Computed values

At the r²SCAN level, a neutral Ag vacancy in Au2AgAl in P4/mmm (32-atom cell) shows a mean outward relaxation of the nearest neighbours around the defect of -0.033 Å and a largest displacement of a host atom of 0.061 Å. According to r²SCAN, a neutral vacant Mg site (site 1 of 2) in Mg3Pb4S7 in R-3m, #166 (periodic cell with 42 atoms) has a mean outward relaxation of the nearest neighbours around the defect of 0.178 Å and a largest displacement of a host atom of 0.211 Å. At the r²SCAN level, a neutral Al-on-Y antisite defect in Al3RhSn2Y3 in P31m, #157 (periodic cell with 27 atoms) shows a mean outward relaxation of the nearest neighbours around the defect of -0.026 Å and a largest displacement of a host atom of 0.115 Å. At the HSE level, a neutral vacant Sc site (site 2 of 2) in AlO6Sc2Y in R3, #146 (periodic cell with 40 atoms) shows a mean outward relaxation of the nearest neighbours around the defect of 0.126 Å and a largest displacement of a host atom of 0.598 Å. According to GGA-PBEsol, a neutral N-on-Sn antisite defect in CoFe2NSn in P4/mmm, #123 (periodic cell with 30 atoms) has a mean outward relaxation of the nearest neighbours around the defect of -0.151 Å and a largest displacement of a host atom of 0.838 Å. At the r²SCAN level, a neutral Zn vacancy in B2 TiZn in Pm-3m (32-atom cell) shows a mean outward relaxation of the nearest neighbours around the defect of -0.119 Å and a largest displacement of a host atom of 0.119 Å. According to r²SCAN, a neutral vacant Ti site (site 1 of 2) in NbRu6Ta2Ti3 in I4/mmm, #139 (periodic cell with 24 atoms) has a mean outward relaxation of the nearest neighbours around the defect of 0.000 Å and a largest displacement of a host atom of 0.080 Å. According to r²SCAN, a neutral vacant vanadium site in MoV4Zr in F-43m, #216 (periodic cell with 24 atoms) (remark: doubtful: the result may have an error that comes from the set-up or the analysis) has a mean outward relaxation of the nearest neighbours around the defect of -0.145 Å. At the r²SCAN level, a neutral vacant In site in As2Ga2InSb in Cm, #8 (periodic cell with 36 atoms) shows a mean outward relaxation of the nearest neighbours around the defect of -0.253 Å and a largest displacement of a host atom of 0.301 Å. At the r²SCAN level, a neutral Si vacancy (site 3 of 7) in Sn5Si7 in Pmm2 (24-atom cell) shows a mean outward relaxation of the nearest neighbours around the defect of -0.153 Å and a largest displacement of a host atom of 0.313 Å. At the r²SCAN level, a neutral vacant La site in Ca4La in R-3m, #166 (periodic cell with 35 atoms) shows a mean outward relaxation of the nearest neighbours around the defect of 0.087 Å and a largest displacement of a host atom of 0.237 Å. According to r²SCAN, a neutral vacant Na site in Ag3HfNaS4 in P-43m, #215 (periodic cell with 36 atoms) has a mean outward relaxation of the nearest neighbours around the defect of 0.058 Å and a largest displacement of a host atom of 0.058 Å.